DFT results

r2SCAN+U run on Li2MoTcO6 (#146) finished: magnetic moment = 0.00 μB per atom
r2SCAN+rVV10 run on Pt3CuSnGe3 (Pm) finished: shear modulus = 38.1 GPa, Young's modulus = 104 GPa
GGA-PBEsol run on orthorhombic-I ZrO2 (Pbca) finished: formation energy = -3.51 eV per atom; vs observed: ZrO2 (phase not stated): formation enthalpy -1100.6 kJ/mol, or -3.8023 eV/atom (298 K)
r2SCAN+rVV10 run on Sb5B24O2N22Br6F (#1) finished: volume = 14.4 Å³ per atom
r2SCAN+rVV10 run on NiN2O2F4 (C2/m) finished: shear modulus = 16 GPa, Young's modulus = 43 GPa
PBE0 run on K2NiF4-type Sr2HfO4 finished: theoretical band gap = 6.03 eV
r²SCAN run on Zr3Al (#86), no spin finished: formation energy = -0.21 eV per atom
r²SCAN run on tantalum(IV) carbide (TaC) (#194), no spin finished: density = 14.20 g/cm³, cohesive energy = 8.42 eV/atom, states at Fermi level = 0.285 per eV per atom; vs observed: TaC (NaCl-type, Fm-3m): cohesive energy 8.485 eV per atom; TaC (cubic, Fm-3m): density 14.5 g/cm³ (293 K)
r2SCAN+rVV10 run on Pb3YbSn2S8 (P1), (110) surface (remark: may be polar) finished: surface energy = 0.38 J/m²
r2SCAN+U run on TiRuO4 (#88) finished: volume = 10.6 Å³ per atom
GGA-PBEsol run on MgCrSi (P4/nmm) finished: density = 3.75 g/cm³, energy above competing phases = 181 meV/atom, states at Fermi level = 0.56 per eV per atom
r²SCAN run on Ba2Ti2Te5 (#13) finished: volume = 34.8 Å³ per atom
r2SCAN+rVV10 run on BiAl3Te6 (#1) finished: formation energy = -0.44 eV per atom
r²SCAN run on LaAgRuO4 (#14) finished: volume = 13.6 Å³ per atom
r2SCAN+rVV10 run on SnNbF6 (#139) finished: magnetic moment = 0.00 μB per atom
r²SCAN run on In3GaO6 (#206) finished: density = 6.91 g/cm³, energy above competing phases = 39 meV/atom, cohesive energy = 4.58 eV/atom
r2SCAN+rVV10 run on RhNbF8 (P-1) finished: density = 4.67 g/cm³, energy above competing phases = 44 meV/atom, cohesive energy = 4.67 eV/atom
HSE run on Ba2Mn2Zn2As2Te3 (#119) finished: theoretical band gap = 1.36 eV
r2SCAN+U run on NaBaFe3O6 (Ia-3) finished: gain of a non-collinear order over the lowest collinear one = 24.1 meV per magnetic atom, gain of a non-collinear order with the crystal held = 28.0 meV per magnetic atom, gain of a non-coplanar order over the lowest flat or collinear one = 0.0 meV per magnetic atom, gain of the lowest order found, collinear or not, over the try's own = 24.1 meV per magnetic atom, angle between the nearest spins that lie on no one line = 120 °, net moment per magnetic atom with spins free to turn = 0.00 μB
r²SCAN run on Ba2PtSiO6 (#76) finished: volume = 18.4 Å³ per atom
PBEsol+DMFT at 600 K with a fixed double counting run on V2CrC2 (#139), double counting: fixed, bands: pbesol, kelvin: 600 finished: magnetic ions' share of the states at the poorer edge of the gap by DMFT, taken as 0 if there is no gap or a wide band sets it = 0.00 %
RPA, on RPBE's structures run on (111)-oriented L12 TiPt3 surface (#221), sites: 2 finished: adsorption energy of CO in the RPA = -1.15 eV
r²SCAN run on Si2BAs (P-42c) finished: density = 3.62 g/cm³, energy above competing phases = 41 meV/atom, states at Fermi level = 0.04 per eV per atom
GGA-PBEsol run on FeGa (#221) finished: theoretical band gap = 0.00 eV